First-principles data

When a-HfO2/a-In2O3 interface with a nearby oxygen vacancy (a-In2O3 side, 0.6 Å from interface 1, local coordination 1 Hf + 2 In) is calculated with HISS (remark: one site in one model; shallow levels aren't counted; a lower state of another sort isn't counted; a lower structure may be missing), the stable defect charge at EF − EV = 0, with EV that of a-In2O3 is 2 e and the q(EF = E_CBM), a-In2O3 is 0.00 e.